At the DFT-r2SCAN level, Al incorporated on the C sublattice in Ta2C (ditantalum carbide) (P-3m1) (element-rich limits at μ_i = μ_i(pure element) or where a vacancy formation energy reaches zero, other compounds neglected) (remark: not checked against measurements) shows a defect formation energy of dissolved Al, Ta-rich chemical potentials, bulk Al reference of 4.52 eV and a defect formation energy of dissolved Al, C-rich chemical potentials, bulk Al reference of 6.71 eV.